ZnPb₃ [P6₃/mmc] / MACE-MPA-0 (machine-learned potential) / volume 28.5 Å³/atom
Co₃Pt₂ [C2/m] / MACE-MPA-0 (machine-learned potential) / volume 13.1 Å³/atom
YSc₂In₂N₅ [R-3m] / DFT (PBEsol) / volume 12.3 Å³/atom
NbV₄Si₃ [I4/mcm] / PET-OMAD-S (machine-learned potential) / volume 13.4 Å³/atom